DFT results

[RPBE] Y₃Sb₂Se (Immm, orthorhombic): energy of nitrogen adsorption with the revised Perdew–Burke–Ernzerhof (RPBE) functional = 0.52 eV
[RPBE] Al₁₁Ti₅(118) (I4̄m2, tetragonal): energy of nitrogen adsorption with the revised Perdew–Burke–Ernzerhof (RPBE) functional = -1.68 eV